First-principles data

| compound | symmetry | method | result |
|---|---|---|---|
| tellurium dioxide (100) covered by CuNbO₃(021), fit 2 | - | r²SCAN+rVV10 | interfacial work of separation 0.803 J/m²; shortest interfacial contact distance 1.95 Å; interfacial dipole 1.34 eV |
| Ta4GaAlC2 | P-6m2 | r²SCAN | ΔEf -0.6 eV/atom |